Simulation summary

Q: What does r2SCAN meta-GGA give for a Zn atom (bonded to 4 O; 3.69 Å from the defect) at interstitial H (charge +1; as a hydroxyl; nearest metals Zn at 2.4 Å, Zn at 2.5 Å, Zn at 2.6 Å, Zn at 2.6 Å and Ga at 2.8 Å) in a-Ga-Zn-O (cation ratio Ga:Zn = 1:5) (remark: not checked against measurements; a learned potential made the glass; without the cell's charged background, about 0.2 eV higher per unit of positive charge; with the core hole its sign may differ)?
A: The initial-state Zn 1s binding-energy shift (relative to its element's mean in the defect-free film) is -0.07 eV and the initial-state Zn 1s binding-energy shift (relative to the same atom without the defect) is -0.22 eV.

Task: estimate the r2SCAN meta-GGA result for a Zn atom (bonded to 5 O; 3.06 Å from the defect) at interstitial H (charge -1; as H on metal; nearest metals Zn at 1.6 Å, In at 2.2 Å, Zn at 2.4 Å, Zn at 3.1 Å and In at 3.3 Å) in a-In-Zn-O (cation ratio In:Zn = 1:2) (remark: not checked against measurements; a learned potential made the glass; usually not the lowest form at this charge; without the cell's charged background, about 0.2 eV higher per unit of positive charge; with the core hole its sign may differ).
Answer: initial-state Zn 1s binding-energy shift (relative to its element's mean in the defect-free film) -0.09 eV and initial-state Zn 1s binding-energy shift (relative to the same atom without the defect) -0.04 eV

Q: What does r2SCAN meta-GGA give for a Zn atom (bonded to 4 O; 2.98 Å from the defect) at interstitial H (charge -1; as a hydroxyl; nearest metals Zn at 2.5 Å, Ga at 2.7 Å, Zn at 2.7 Å, In at 2.9 Å and In at 2.9 Å) in amorphous In-Ga-Zn-O (In:Ga:Zn = 2:1:3) (remark: not checked against measurements; a learned potential made the glass; it may ionize in a larger cell; metals trap two of the electrons, and in HSE06 such forms are almost never as stable as charge +1; includes a lasting rearrangement of the glass; without the cell's charged background, about 0.2 eV higher per unit of positive charge; with the core hole its sign may differ)?
A: The initial-state Zn 1s binding-energy shift (relative to its element's mean in the defect-free film) is 0.03 eV and the initial-state Zn 1s binding-energy shift (relative to the same atom without the defect) is 0.13 eV.

Task: estimate the r2SCAN meta-GGA result for a Zn atom (with a share of the trapped electrons; neighbours O at 2.02, 2.02 and 2.04 Å; nearest metal In at 2.75 Å; 1.69 Å from the defect) at an O vacancy (charge 0; the missing O was bonded to 3 In and 1 Zn; nearest metals Zn at 1.7 Å, In at 2.0 Å, In at 2.2 Å, In at 2.8 Å and Zn at 3.0 Å) in amorphous In-Ga-Zn-O (In:Ga:Zn = 5:1:3) (remark: not checked against measurements; a learned potential made the glass; it may ionize in a larger cell; with the core hole its sign may differ).
Answer: initial-state Zn 1s binding-energy shift (relative to its element's mean in the defect-free film) 0.65 eV and initial-state Zn 1s binding-energy shift (relative to the same atom without the defect) 0.77 eV

Task: estimate the r2SCAN meta-GGA result for a Zn atom (bonded to 4 O; 3.90 Å from the defect) at an O vacancy holding one H (charge +1; as H on metal; the missing O was bonded to 2 In and 1 Zn; nearest metals Zn at 2.0 Å, In at 2.1 Å, In at 2.5 Å, Zn at 2.8 Å and Zn at 3.2 Å) in a-In-Zn-O (cation ratio In:Zn = 1:5) (remark: not checked against measurements; a learned potential made the glass; without the cell's charged background, about 0.2 eV higher per unit of positive charge; with the core hole its sign may differ).
Answer: initial-state Zn 1s binding-energy shift (relative to its element's mean in the defect-free film) -0.14 eV and initial-state Zn 1s binding-energy shift (relative to the same atom without the defect) 0.05 eV

Task: estimate the r2SCAN meta-GGA result for a Zn atom (bonded to 3 O; to 4 O without the defect; 1.52 Å from the defect) at an O vacancy (charge 0; the missing O was bonded to 4 Zn; nearest metals Zn at 1.5 Å, Zn at 1.6 Å, Zn at 1.7 Å, Zn at 2.9 Å and Zn at 3.2 Å) in amorphous In-Ga-Zn oxide (In:Ga:Zn = 5:1:6) (remark: not checked against measurements; a learned potential made the glass; with the core hole its sign may differ).
Answer: initial-state Zn 1s binding-energy shift (relative to its element's mean in the defect-free film) 0.62 eV and initial-state Zn 1s binding-energy shift (relative to the same atom without the defect) 0.69 eV

Task: estimate the r2SCAN meta-GGA result for a Zn atom (bonded to 4 O; 3.60 Å from the defect) at an O vacancy (charge +2; the missing O was bonded to 3 In and 1 Ga; nearest metals In at 2.0 Å, In at 2.2 Å, Ga at 2.4 Å, In at 2.8 Å and Zn at 3.6 Å) in a-InGaZnO4 at a low density of 4.75 g/cm³ (remark: not checked against measurements; a learned potential made the glass; includes a lasting rearrangement of the glass; without the cell's charged background, about 0.2 eV higher per unit of positive charge; with the core hole its sign may differ).
Answer: initial-state Zn 1s binding-energy shift (relative to its element's mean in the defect-free film) 0.50 eV and initial-state Zn 1s binding-energy shift (relative to the same atom without the defect) 0.32 eV

Q: What does r2SCAN meta-GGA give for a Zn atom (bonded to 4 O; 3.61 Å from the defect) at interstitial H (charge -1; as H on metal; nearest metals In at 1.9 Å, In at 1.9 Å, In at 3.2 Å, In at 3.2 Å and In at 3.5 Å) in amorphous In-Zn oxide (In:Zn = 5:1) (remark: not checked against measurements; a learned potential made the glass; usually not the lowest form at this charge; includes a lasting rearrangement of the glass; without the cell's charged background, about 0.2 eV higher per unit of positive charge; with the core hole its sign may differ)?
A: The initial-state Zn 1s binding-energy shift (relative to its element's mean in the defect-free film) is 0.05 eV and the initial-state Zn 1s binding-energy shift (relative to the same atom without the defect) is -0.02 eV.

Q: What does r2SCAN meta-GGA give for a Zn atom (bonded to 4 O; 3.11 Å from the defect) at interstitial H (charge +1; as a hydroxyl; nearest metals In at 2.6 Å, In at 2.7 Å, In at 2.7 Å, Ga at 2.8 Å and In at 3.0 Å) in amorphous In-Ga-Zn-O (In:Ga:Zn = 3:2:1) (remark: not checked against measurements; a learned potential made the glass; without the cell's charged background, about 0.2 eV higher per unit of positive charge; with the core hole its sign may differ)?
A: The initial-state Zn 1s binding-energy shift (relative to its element's mean in the defect-free film) is -0.61 eV and the initial-state Zn 1s binding-energy shift (relative to the same atom without the defect) is 0.12 eV.

Task: estimate the r2SCAN meta-GGA result for a Zn atom (bonded to 4 O; 3.96 Å from the defect) at an O vacancy (charge 0; the missing O was bonded to 2 Ga and 2 Zn; nearest metals Ga at 1.2 Å, Ga at 1.6 Å, Zn at 2.4 Å, Zn at 2.4 Å and Zn at 3.4 Å) in a-Ga-Zn-O (cation ratio Ga:Zn = 1:1) (remark: not checked against measurements; a learned potential made the glass; with the core hole its sign may differ).
Answer: initial-state Zn 1s binding-energy shift (relative to its element's mean in the defect-free film) 0.34 eV and initial-state Zn 1s binding-energy shift (relative to the same atom without the defect) 0.66 eV

Q: What does r2SCAN meta-GGA give for a Zn atom (bonded to 4 O; 3.50 Å from the defect) at an O vacancy (charge +2; the missing O was bonded to 1 Ga and 3 Zn; nearest metals Zn at 2.1 Å, Ga at 2.3 Å, Zn at 2.5 Å, Zn at 2.7 Å and Zn at 2.9 Å) in amorphous Ga-Zn oxide (Ga:Zn = 1:2) (remark: not checked against measurements; a learned potential made the glass; includes a lasting rearrangement of the glass; without the cell's charged background, about 0.2 eV higher per unit of positive charge; with the core hole its sign may differ)?
A: The initial-state Zn 1s binding-energy shift (relative to its element's mean in the defect-free film) is -0.10 eV and the initial-state Zn 1s binding-energy shift (relative to the same atom without the defect) is 0.02 eV.

Task: estimate the r2SCAN meta-GGA result for a Zn atom (bonded to 4 O; 3.71 Å from the defect) at interstitial H (charge -1; as H on metal; nearest metals Zn at 1.6 Å, In at 2.1 Å, In at 2.6 Å, In at 3.0 Å and In at 3.4 Å) in amorphous In-Ga-Zn-O (In:Ga:Zn = 2:1:2) (remark: not checked against measurements; a learned potential made the glass; usually not the lowest form at this charge; without the cell's charged background, about 0.2 eV higher per unit of positive charge; with the core hole its sign may differ).
Answer: initial-state Zn 1s binding-energy shift (relative to its element's mean in the defect-free film) -0.46 eV and initial-state Zn 1s binding-energy shift (relative to the same atom without the defect) -0.06 eV